Within r2SCAN, L21 Pd2MnSb is found to have a nearest neighbours (Pd–Mn) of 2.79 Å and a nearest neighbours (Pd–Sb) of 2.79 Å.
ScHf2Zn6 (space group P6/mmm, No. 191) was studied in r2SCAN, where its nearest neighbours (Zn–Zn) equals 2.46 Å, its nearest neighbours (Hf–Zn) equals 2.93 Å and its nearest neighbours (Sc–Zn) equals 2.94 Å.
AgCr5S8 (space group P21/m, No. 11) was studied in r2SCAN, where its nearest neighbours (Cr–S) equals 2.34 Å and its nearest neighbours (Ag–S) equals 2.41 Å.
Within r2SCAN, CaPt5 (space group P6/mmm, No. 191) is found to have a nearest neighbours (Pt–Pt) of 2.68 Å and a nearest neighbours (Ca–Pt) of 3.09 Å.
Rb2Cu(SO4)2·6H2O (space group P21/c, No. 14) was studied in r²SCAN+U, where its nearest neighbours (H–O) equals 0.98 Å, its nearest neighbours (S–O) equals 1.47 Å, its nearest neighbours (Cu–O) equals 1.95 Å and its nearest neighbours (Rb–O) equals 2.93 Å.
La5Sn3S (space group P63/mcm, No. 193) was studied in r2SCAN, where its nearest neighbours (La–S) equals 2.95 Å and its nearest neighbours (La–Sn) equals 3.32 Å.
Within r2SCAN, Mg2SnNb2O8 (space group C2/c, No. 15) is found to have a nearest neighbours (Nb–O) of 1.82 Å, a nearest neighbours (Mg–O) of 2.00 Å and a nearest neighbours (Sn–O) of 2.40 Å.
La2Pd4Cu3 (space group Cmce, No. 64) was studied in r2SCAN, where its nearest neighbours (Pd–Cu) equals 2.55 Å and its nearest neighbours (La–Pd) equals 2.94 Å.